Computed values

Tl4Dy3TmS8 in No. 166
functional: r²SCAN+rVV10
energy separation between the two highest valence bands: 0.81 eV

Ba4GeP4 in No. 218
functional: r²SCAN+rVV10
average volume per atom: 31.2 Å³ per atom

SrHfBi2 in No. 166
functional: r²SCAN+rVV10
average interband ε₂ between 800 and 2500 nm: 17

La4Ag2Au5 in No. 10
functional: DFT (r2SCAN)
electric field gradient (EFG) Vzz at silver nuclei: 11.2 ×10²¹ V/m²
η of the EFG at Ag: 0.62

Yb3Ag2Al7 in No. 166
functional: DFT (r2SCAN)
calculated band-gap energy (incl. SOC): 0.00 eV

Pd6AgAu in No. 123
functional: DFT (r2SCAN)
density of electronic states at εF: 1.00 per eV per atom

YFeC2 in Amm2
functional: DFT (r2SCAN)
mean Y Bader volume: 13.8 Å3
mean Fe Bader volume: 12.7 Å3
mean C Bader volume: 11.6 Å3

Rb2Ce2PaSe6 in No. 12
functional: r²SCAN+rVV10
a-axis electron effective mass: 20 m_0
electron mass parallel to the b-axis: 21 m_0